* Bi$_{2}$Ir$_{2}$TeS (P2$_{1}$): WC (remark: doubtful: it includes the strain energy of another functional's geometry) energy of formation -0.20 eV per atom
* RhZnLaGe$_{2}$ (I$\bar{4}$m2), neutral $\mathrm{C_{i}}$, relative to the pure elements, supercell of 25 atoms: SG4 (remark: doubtful: it includes the strain energy of another functional's geometry) defect formation energy 2.65 eV
* Ti$_{2}$CaN$_{3}$ (Immm), (010) facet, 8.3 Å thick: PBEsol surface energy 1.31 J/m²
* GaAlBaO$_{4}$ (P6$_{3}$): PBEsol mean electronic relative permittivity 3.248, long-wavelength refractive index (mean over directions) 1.802, birefringence (extraordinary less ordinary index) -0.006
* SnSSe, neutral $\mathrm{S_{Se}}$ in a sheet, supercell size: 24 atoms: LDA electron affinity 5.45 eV
* IrBr3 (C2/m): r2SCAN+rVV10 energy of formation -0.62 eV per atom [measured: formation enthalpy = -33.1 kcal/mol (298 K)]
* In$_{6}$P$_{2}$As$_{3}$Sb (P3m1): HSE06 density of states within about 0.4 eV of the Fermi level 0.389 states/eV per atom
* Ga$_{2}$InAs$_{3}$ (Pmm2), neutral $\mathrm{v_{Ga}}$ (site 2 of 3), relative to the pure elements, supercell of 24 atoms: r2SCAN (remark: doubtful) defect formation energy 3.50 eV
* AlAuCaSr (Amm2), (110) facet, 7.8 Å thick: r2SCAN+D3(BJ)+SOC work function 3.09 eV
* Cs4O5At (I4): r2SCAN density of states within about 0.4 eV of the Fermi level 0.275 states/eV per atom
* HgZnCd$_{4}$S$_{4}$Se$_{2}$ (Cm): PBEsol (remark: doubtful) mean electronic relative permittivity 7.714, long-wavelength refractive index (mean over directions) 2.777
* TiHfP (P31m), neutral $\mathrm{v_{Ti}}$, relative to the pure elements, supercell of 27 atoms: r2SCAN defect formation energy 1.47 eV
* Ni$_{2}$PdGe$_{2}$ (Pm), (010) facet, 9.2 Å thick: HSE06 (remark: doubtful: it includes the strain energy of another functional's geometry) surface energy 1.51 J/m²
* AgNa$_{2}$Cl$_{3}$ (C2/m): LDA (VWN) calculated band gap 2.19 eV
* Nb$_{5}$S$_{4}$ (I4/m), (101) facet, 9.3 Å thick: AM05 work function 3.32 eV
* Cd2Zn3S5 (Cm), neutral Cd vacancy (site 1 of 2), 30-atom cell, from the pure elements: PBEsol (remark: doubtful) defect formation energy 3.84 eV
* CuAuLa$_{2}$ (Pmn2$_{1}$), (110) facet, 7.9 Å thick: r2SCAN+rVV10 work function 2.99 eV
* LiLa2RuO6 (P21/c), neutral La-on-Ru antisite, 40-atom cell: r2SCAN (remark: not the ground state; doubtful: differences from other cells or methods may come from unequal k-meshes, smearings or other settings) largest spin moment on one atom 1.567 μB
* CrRb$_{3}$H$_{6}$ (Fm$\bar{3}$m), $\mathrm{Cs_{Rb}}$ (12-fold site), site fraction 1/12: PBEsol net spin moment of the cell 12 μB, largest spin moment on one atom 2.235 μB
* AlCo$_{6}$Mo (P$\bar{6}$m2), $\mathrm{Fe_{Co}}$ (site 2 of 2), site fraction 1/18: PBEsol lattice constant a 5.013 Å, lattice constant c 4.050 Å, mean distance from the doped site to its 12 nearest neighbours 2.508 Å, change in volume per atom 0.352 %
* Pd$_{2}$Co (C2/m), (100) facet, 9.7 Å thick: PBEsol surface energy 2.09 J/m²
* LaPdIn2, (001) film, about 11 Å thick: HSE06 calculated band gap 0.00 eV
* NiIrSi (F$\bar{4}$3m): HSE06 density of states within about 0.2 eV of the Fermi level 0.323 states/eV per atom, mean Fermi velocity 8.883 10⁵ m/s
* TiNb7 (I4/mmm): OFR2 density of states within about 0.2 eV of the Fermi level 1.654 states/eV per atom
* Hf4C2AsTe (P-6m2): r2SCAN density of states within about 0.2 eV of the Fermi level 0.282 states/eV per atom
* AsS$_{2}$ (C2), sheet, 2 monolayers: rVV10 cleavage energy 0.39 J/m²
* RbCuC2 (P4/mmm): optB88-vdW (remark: doubtful: it includes the strain energy of another functional's geometry) energy of formation 0.23 eV per atom
* Al$_{3}$Mn$_{4}$Ta (P4/mmm), (110) facet, 6.3 Å thick: PBEsol (remark: doubtful) density of states within about 0.2 eV of the Fermi level 0.716 states/eV per atom, spin polarisation near the Fermi level -54.00 %
* Al$_{9}$Pt$_{3}$Ir$_{3}$W$_{5}$Mo$_{4}$ (P1): PBEsol energy of mixing from Mo3IrPtAl3 and W3IrPtAl3 in the P3 structure -0.534 meV/atom
* TaW3S5Se3 (Pm), Mo substituting for W (next to 2 S and 4 Se), 1 in 6: r2SCAN+SOC density of states within about 0.4 eV of the Fermi level 0.211 states/eV per atom
* LaZrNi2Ge2 (P-3m1), (11-20) surface, 6.3 Å film: PET-OMat-S (machine-learned potential) surface energy 1.41 J/m²
* Pd5Sn (C2/m): PET-MAD-S 1.6 (machine-learned potential) energy of formation -0.36 eV per atom